Computed values

r2SCAN+rVV10 gives an isolated slab with 6 metal-atom layers built from bulk ferroelectric Pca21 ZrO$_2$ in the (100) orientation (polar axis c, 1×2 cell, bare, doped with 1 Nb for Zr and 1 N for O per 51 Å² cell, dopants in the middle layers) (remark: not checked against measurements; the doped film is only metastable; the k-mesh can miss a band edge) an ionization energy of the surface with the higher vacuum level of 7.58 eV, an ionisation energy I measured to the lower of the slab's two vacuum levels of 7.51 eV, a depth of the conduction band minimum below the higher of the two surface vacuum levels of 4.12 eV, an E$_{EA}$ on the low-vacuum-level side of the slab of 4.05 eV and a computed band gap (counting any surface states) of 3.46 eV.
PBEsol gives the (V$_{\mathrm{Ti}}$–C$_{\mathrm{i}}$) defect complex in Al$_2$Ti (Cmmm) (axes labelled so that a is shorter than b) (remark: not checked against measurements) a defect formation energy relative to the lowest-energy C site at the Al-rich limit where a native defect becomes spontaneous of 0.66 eV, a defect formation energy relative to the lowest-energy C site at the Ti-rich limit where a native defect becomes spontaneous of 2.12 eV and a formation energy above that of the most favorable C site, for chemical potentials at the middle of their allowed range of 1.39 eV.
B2GP-PLYP-D3(BJ)//ωB97X-D3(BJ) gives the gas-phase dissociative ionization e⁻ + GeMe3(dmp) → GeMe2(dmp) + CH3⁺ + 2 e⁻ (dmp: 3-dimethylaminopropyl) (remark: not checked against measurements) a thermochemical threshold at 0 K of 13.11 eV.
r2SCAN gives a Zn atom (neighbours O at 1.91, 1.96, 1.98 and 2.14 Å; nearest metal Ga at 3.17 Å; 2.46 Å from the defect) at interstitial H (charge +1; as a hydroxyl; nearest metals Ga at 2.4 Å, Zn at 2.5 Å, Zn at 2.6 Å, Ga at 2.8 Å and Ga at 3.1 Å) in amorphous Ga-Zn oxide (Ga:Zn = 2:1) (remark: not checked against measurements; a learned potential made the glass; without the cell's charged background, about 0.2 eV higher per unit of positive charge; with the core hole its sign may differ) an initial-state zinc 1s core-electron binding energy minus its mean value in the film without defects of 0.52 eV and a change in the atom's initial-state Zn 1s binding energy on introducing the defect of 0.76 eV.
HSE06 gives the (F$_{\mathrm{O}}$–Al$_{\mathrm{Ti}}$) defect complex in rutile titania (P4$_2$/mnm) (charge +1, spin 1/2, about C1 symmetry, nucleus: O with 2 Ti at 1.90 to 1.99 Å and 1 Al at 1.92 Å, 2.67 Å from the atom with the most spin) a smallest-magnitude principal value of the ¹⁷O hyperfine tensor of -1.58 MHz, an intermediate-magnitude principal value of the ¹⁷O hyperfine tensor of -1.73 MHz, a ¹⁷O HFC principal value A$_{ii}$ (greatest in magnitude) of -14.7 MHz and a core-polarization contribution to the ¹⁷O isotropic hyperfine coupling constant of 3.42 MHz.
PBEsol predicts that diffusion of the pair of substitutional P and a vacancy on Si sites along the coincidence interface of C54 TiSi2(001) with Si-terminated 3C-SiC(111) (matched at 3:7 surface cells, rotated by 10.7°, SiC strained by 1.6% and 1%, with a the shortest axis and c the longest) (remark: the same calculation in r2SCAN missed its lab check; an idealized interface) has a segregation energy relative to the same defect in bulk TiSi$_2$ (negative = favourable) of -1.94 eV.
r2SCAN predicts that the (N$_{\mathrm{O}}$–Ga$_{\mathrm{Zn}}$) defect complex in zinc(II) oxide (charge 0, Cs symmetry, local vibrational mode: the 2nd highest of 4) (remark: may lie within the host's longitudinal optical band) has a fractional contribution of the defect's nitrogen atom to the kinetic energy of the mode of 0.78, a greater of the fractional contributions to the mode kinetic energy from the 2 Zn neighbours 1.94 Å away from the N of the defect of 0.03, a lower of the kinetic energy distribution (KED) fractions for the 2 zinc atoms 1.94 Å from the defect's nitrogen of 0.03 and an angle between the c axis and the displacement of the defect N atom of 88 degrees.
DD-r2SCAN gives the (H$_{\mathrm{i}}$–Si$_{\mathrm{N}}$) defect complex in beta-trisilicon tetranitride (P6$_3$/m) (at the N site with 3 Si neighbors (average distance 1.74 Å), spin moment 1 μB in the -1 charge state and 0 μB in the -2 charge state, with the -1 charge state in a metastable structure) (remark: one charge is never the lowest (negative U); the pair isn't bound at some charges; such values missed their lab check) an E$_{rel}$ (q = -1, from the q = -2 geometry) of 1.13 eV, a Huang–Rhys S of the final charge state -1 after a vertical transition at the geometry of charge state -2 of 30, an energy of the effective phonon mode at charge -1, 1D configuration coordinate for the -1/-2 transition of 32 meV, an E$_{rel}$ (q = -2, from the q = -1 geometry) of 1.46 eV, a Huang–Rhys S of the final charge state -2 after a vertical transition at the geometry of charge state -1 of 35 and an energy of the effective phonon mode at charge -2, 1D configuration coordinate for the -1/-2 transition of 38 meV.